Simulation summary

When gaseous MnC8H28N2Si4 in the saturated vapor over solid Mn2(C4H14NSi2)4 (C4H14NSi2 has SMILES C[SiH](C)[N-][SiH](C)C) (molecular crystal, SG P-1, 1 f.u./primitive cell) is calculated with PBE0-D4//rev-vdW-DF2 (remark: the same calculation in rev-vdW-DF2 missed its lab check on differences between like compounds; melting and decomposition are ignored; this method overstates metal-organics' vapor pressures, on average over tenfold; the crystal's bond lengths may be wrong, to judge by measurements; a very soft mode may overstate the entropy and pressure), the yi at T_sat(1 Torr) is 0.0052.